wurtzite GaN, P$_{\mathrm{N}}$-F$_{\mathrm{i}}$ associate, charge +3, atom: Ga with 2 N at 1.83 to 1.85 Å and 1 P at 2.15 Å, 2.2 Å from the defect | r²SCAN | ground-state partial charge on gallium from Bader analysis: 1.27 e | Bader charge difference Δq of Ga (defective minus pristine crystal): -0.34 e
bare (010)-oriented β-Ga$_{2}$O$_{3}$ surface, surface Ga atom (bonded to 3 O; 0.4 Å below the surface's top heavy atom; one of 4 alike) | r2SCAN on r2SCAN+rVV10 geometries (remark: the surface is metastable, as it has a lower form) | initial-state Bader charge of Ga (no core hole): 1.80 e | q$_{Bader}$(Ga) with the core hole (hole charge included): 2.15 e